DFT results

PBEsol predicts that Hf2Zr5TaON7 (P1) (middle pair) has an average DOS within approximately ±0.4 eV of the Fermi level of 0.310 states/eV per atom.
RS-DDH predicts that a neutral vacancy on the magnesium sublattice in MgY2SiO6 (R-3) (40-atom cell) has a calculated largest eigenvalue gap in the neighborhood of the Fermi level of 6.436 eV, a calculated highest occupied to lowest unoccupied eigenvalue gap of 0.997 eV, a total magnetic moment per cell of 2 Bohr magnetons and a largest on-site spin moment of 0.282 Bohr magnetons.